Simulation summary

At the DFT-LDA level, Hf₂SnAs₃ [P-4m2] shows a DOS near E_F (about ±0.2 eV) of 0.317 states/eV per atom.
At the r²SCAN level, Hf₂ZrN [Cmmm] (-1.2% uniaxial strain along [010]) shows a DOS near E_F (about ±0.2 eV) of 0.409 states/eV per atom, an avg. Fermi velocity v_F of 4.351 10⁵ m/s, a strain energy of 1.797 meV/atom and a σ_uniaxial (tensile > 0) of -2.779 GPa.
At the GGA-PBEsol level, SrAu₂Cd [R-3m] (on the lattice of SrAu2In) shows a DOS near E_F (about ±0.2 eV) of 0.393 states/eV per atom, an avg. Fermi velocity v_F of 8.553 10⁵ m/s, a Drude plasma energy ħω_p averaged over directions of 5.938 eV, a free-carrier plasma energy in the ab plane of 6.764 eV, an orientationally averaged ρλ figure of merit of 13.88 10⁻¹⁶ Ω m² and a product of resistivity and electron mean free path in the ab plane of 11.08 10⁻¹⁶ Ω m².
According to WC, WP2 [Cmc21] (+1% biaxial strain in the (100) plane) has a DOS near E_F (about ±0.2 eV) of 0.179 states/eV per atom.
According to r²SCAN+rVV10, MgLuNi₂P₂ [P-3m1] (on the lattice of MgLaNi2P2) has a DOS near E_F (about ±0.2 eV) of 0.586 states/eV per atom.
At the r²SCAN+D3(BJ) level, HfSnSe₃Te [P3m1] shows a DOS near E_F (about ±0.2 eV) of 0.095 states/eV per atom, a Hill shear modulus of 19.54 GPa, a Young's modulus (Voigt–Reuss–Hill average) of 48.46 GPa, an elastic tensor component C11 of 102.0 GPa, an elastic tensor component C12 of 26.75 GPa and an elastic tensor component C13 of 10.24 GPa.
According to N12, rutile VO₂ has a DOS near E_F (about ±0.2 eV) of 0.544 states/eV per atom, a spin polarization ratio near the Fermi energy of 86.44 % and a maximum local spin moment of 1.013 μB.
According to vdW-DF3-opt2, TiNbNi [Ima2] has a DOS near E_F (about ±0.2 eV) of 1.065 states/eV per atom.